Calculated properties

At the r2SCAN+rVV10 level, MgCp2 adsorbed on bare Cu2O(111) (coverage 0.81 per nm², intact) (remark: partly dissociated, with a bond stretched by over 18%; a bond of the surface opens) shows a net Bader charge on the adsorbate of 0.56 e and a vacuum level shift on adsorption of -0.40 eV. According to rev-vdW-DF2, the SiH2CH3 adsorbate on the Si termination of TaSi2(10-12) with an existing CH3 adlayer (7.9 CH3 nm⁻²) (1.53 nm² cell) (remark: the surface itself rearranges; the layer rearranges into a higher form than its reference, and a lower one may exist; an adsorbed state may be short-lived; the layer has a lower arrangement that the search missed) has a net Bader charge on the adsorbate of -0.22 e, a work function change on adsorption of -0.11 eV and a highest harmonic wavenumber of the adsorbate of 3064 cm-1. According to r2SCAN+rVV10, acetylacetone (enol) adsorbed on fluorinated anatase TiO2(001), with 4.7 terminal F per nm² (coverage 0.78 per nm², intact) (remark: the real surface's reconstruction is left out) has a net Bader charge on the adsorbate of 0.18 e and a vacuum level shift on adsorption of -1.58 eV. At the r2SCAN+rVV10 level, EtSH adsorbed on bare 4H-SiC(11-20) (coverage 0.93 per nm², intact) (remark: at best metastable, as a reacted form is lower in r2SCAN+rVV10) shows a net Bader charge on the adsorbate of 0.01 e and a vacuum level shift on adsorption of -1.18 eV. At the r2SCAN+rVV10 level, Sn(NMe2)4 adsorbed on hydroxylated wurtzite ZnO(10-10), with 3.0 terminal OH, 3.0 bridging OH and 3.0 H2O per nm² (coverage 0.75 per nm², intact) (remark: at best metastable, as a reacted form is lower in r2SCAN+rVV10) shows a net Bader charge on the adsorbate of 0.05 e and a vacuum level shift on adsorption of -0.03 eV. According to rev-vdW-DF2, SiH4* on Cl-precovered Rh(211), 5.6 Cl nm⁻² (1.07 nm² cell) (remark: an adsorbed state may be short-lived; only a state on top of the layer, and a chemisorbed one may have been missed; it may split as it lands) has a net Bader charge on the adsorbate of 0.00 e, a work function change on adsorption of 0.00 eV and a highest harmonic wavenumber of the adsorbate of 2178 cm-1. According to r2SCAN+rVV10, B2H6 adsorbed on Ge(100)-(2×1), with one OH and one H on each dimer, and every OH on the same side of the row (coverage 0.78 per nm², intact) has a net Bader charge on the adsorbate of 0.00 e and a vacuum level shift on adsorption of 0.01 eV. According to rev-vdW-DF2, BH3 adsorbed on Mo(321) precovered with 7.2 Br per nm² (1.11 nm² cell) has a net Bader charge on the adsorbate of -0.78 e, a work function change on adsorption of 0.09 eV and a highest harmonic wavenumber of the adsorbate of 2022 cm-1. According to r2SCAN+rVV10, Hf(NMe2)4 adsorbed on bare tetragonal SrTiO3(001), SrO-ended (coverage 0.83 per nm², intact) (remark: the real surface's reconstruction is left out) has a net Bader charge on the adsorbate of -0.30 e and a vacuum level shift on adsorption of 0.98 eV. At the rev-vdW-DF2 level, O* on Ir(211) with 5.5 pre-adsorbed O* per nm² (1.09 nm² cell) shows a net Bader charge on the adsorbate of -0.68 e, a work function change on adsorption of 0.37 eV and a highest harmonic wavenumber of the adsorbate of 600 cm-1. At the rev-vdW-DF2 level, Rh(CH2CHCH2)(CO)2 adsorbed on silicon-terminated RhSi(011) with the MnP structure (lattice axes b < a < c) and a precoverage of 7.6 Cl per nm² (1.58 nm² cell) (remark: the layer rearranges into a higher form than its reference, and a lower one may exist) shows a net Bader charge on the adsorbate of -1.01 e, a work function change on adsorption of -0.28 eV and a highest harmonic wavenumber of the adsorbate of 3158 cm-1. At the rev-vdW-DF2 level, Ru(CH2CHCHCH2)(PhEt) adsorbed on Ru(0001) precovered with 7.5 O per nm² (1.59 nm² cell, PhEt: ethylbenzene) (remark: an adsorbate's ring lies on the surface, and has nearly left its metal; an adsorbed state may be short-lived) shows a net Bader charge on the adsorbate of 0.22 e, a work function change on adsorption of -1.44 eV and a highest harmonic wavenumber of the adsorbate of 3113 cm-1. At the rev-vdW-DF2 level, adsorbed CH3 on Al-terminated Al3Ta(110) carrying 8.6 pre-adsorbed Cl per nm² (1.4 nm² cell) (remark: the surface itself rearranges; the layer rearranges into a lower form than its reference; may include a further rebuilding of the surface) shows a net Bader charge on the adsorbate of -0.80 e, a work function change on adsorption of 0.04 eV and a highest harmonic wavenumber of the adsorbate of 3031 cm-1. According to rev-vdW-DF2, Al(CH3)2Cl adsorbed on Al-terminated RuAl(100) precovered with 1.9 dmbd per nm² (1.61 nm² cell, dmbd: 2,3-dimethylbutadiene) has a net Bader charge on the adsorbate of -0.37 e, a work function change on adsorption of 0.15 eV and a highest harmonic wavenumber of the adsorbate of 3032 cm-1. According to rev-vdW-DF2, atomic H adsorbed on Al/Ir-terminated IrAl(110) precovered with 7.8 CH3 per nm² (1.02 nm² cell) has a net Bader charge on the adsorbate of -0.28 e, a work function change on adsorption of -0.08 eV and a highest harmonic wavenumber of the adsorbate of 1979 cm-1. According to rev-vdW-DF2, Al(C2H5)3 adsorbed on Al/Ni-terminated NiAl(110) precovered with 3.0 (EtCp) per nm² (1.64 nm² cell) (remark: it may split as it lands) has a net Bader charge on the adsorbate of -0.02 e, a work function change on adsorption of 0.65 eV and a highest harmonic wavenumber of the adsorbate of 2979 cm-1. At the r2SCAN+rVV10 level, H2O2 adsorbed on amorphous HfO2 with 6.7 F per nm² (coverage 0.84 per nm², intact) (remark: one small patch, and a learned potential made the glass; the surface is metastable, as it has a lower form; a bond of the surface opens) shows a net Bader charge on the adsorbate of 0.04 e and a vacuum level shift on adsorption of -0.43 eV. At the rev-vdW-DF2 level, Ta(CH3OH)(CH3O)3(NH2)* on the N-terminated ε-TaN(10-11) surface shows a net Bader charge on the adsorbate of -0.21 e, a work function change on adsorption (one adsorbate per 1.96 nm²) of -0.84 eV and a highest harmonic wavenumber of the adsorbate of 3450 cm-1. According to rev-vdW-DF2, Ti(N(CH3)2)2Cl2 adsorbed on Si-terminated C54-TiSi2(111) precovered with 8.8 Si per nm² (1.36 nm² cell) has a net Bader charge on the adsorbate of -0.25 e, a work function change on adsorption of -0.58 eV and a highest harmonic wavenumber of the adsorbate of 3036 cm-1. According to rev-vdW-DF2, adsorbed CH3 on Al-terminated Al3Ti(110) carrying 10.0 pre-adsorbed Cl per nm² (1.4 nm² cell) (remark: the surface itself rearranges; the layer rearranges into a lower form than its reference; an adsorbed state may be short-lived; may include a further rebuilding of the surface) has a net Bader charge on the adsorbate of -0.67 e, a work function change on adsorption of 0.09 eV and a highest harmonic wavenumber of the adsorbate of 3044 cm-1. According to r2SCAN+rVV10, WCl5 on clean β-Si3N4(0001) (coverage 0.67 per nm², intact) (remark: partly dissociated, with a bond stretched by over 18%; the surface is metastable, as it has a lower form) has a net Bader charge on the adsorbate of -0.59 e, a vacuum level shift on adsorption of -0.38 eV and a magnitude of the adsorbate's Hirshfeld spin moment of 1.05 μB. At the rev-vdW-DF2 level, SiH2Cl2 on Ni-terminated δ-Ni2Si(100) (b < a < c setting) with 5.7 CO nm⁻² preadsorbed (1.05 nm² cell) (remark: the layer rearranges into a higher form than its reference, and a lower one may exist; an adsorbed state may be short-lived) shows a net Bader charge on the adsorbate of -0.05 e, a work function change on adsorption of 0.06 eV and a highest harmonic wavenumber of the adsorbate of 1679 cm-1. At the r2SCAN+rVV10 level, (1,3-cyclohexadiene)(methylcyclopentadienyl)iridium adsorbed on bare Cu(111) (coverage 0.67 per nm², intact) (remark: partly dissociated, with a bond stretched by over 18%) shows a net Bader charge on the adsorbate of -0.19 e and a work function change on adsorption of -1.14 eV. At the rev-vdW-DF2 level, the SiH3SiHSiH3/WSi2(112) adsorption system (tetragonal phase, Si-terminated, 9.6 Si/nm² preadsorbed) (1.24 nm² cell) (remark: the surface itself rearranges) shows a net Bader charge on the adsorbate of 0.06 e, a work function change on adsorption of -0.35 eV and a highest harmonic wavenumber of the adsorbate of 2157 cm-1.